Calculated properties

At the r2SCAN ΔSCF on r2SCAN+rVV10 geometries level, a surface Ti atom (bonded to 5 O, and to F of the adsorbate; 2.2 Å below the adsorbate-free surface's top heavy atom) beside reacted F2 (split into 2 × F (on Ti)) on chlorinated rutile TiO2(110), with 2.6 terminal Cl and 2.6 bridging Cl per nm² (adsorbed at a surface density of 0.87 × 10¹⁴ per cm²) (remark: its lab check passed, but had no case like this; the substrate's Ti line converged slowly; other products may be lower; less sure, as electrons probably drifted into a level that the hole pulls down; less sure for a transition metal in a compound) shows a Ti 2p3/2 CLS relative to the substrate component of 0.45 eV and a final-state contribution to the Ti 2p3/2 core-level shift relative to the substrate peak of 0.34 eV.